r²SCAN run on HfNi2Te3 (space group C2/m), (001) surface, 21.3 Å film finished: E_surf = 0.4 J/m²